First-principles data

At the r²SCAN level, Ag4O12P2TaV [Cm] (remark: doubtful: it includes the strain energy of another functional's geometry) shows an excess enthalpy over a mechanical mixture of C2/m Ag2VPO6 and C2/m Ag2TaPO6 of 6.759 meV per atom.
According to HISS, the (100) surface of CaInClBr2 [Cmcm] (8.5 Å film) has an ionization potential (IP) of 6.37 eV.
At the HSE level, Na3Cu3P2Se4S4 [P1] shows a theoretical electronic band gap of 2.54 eV.
At the r2SCAN+D3(BJ)-ATM level, neutral interstitial B in RuV2 [I4/mmm] (supercell of 27 atoms) shows a mean density of states in a window of roughly ±0.4 eV centred on EF of 0.795 states/eV per atom.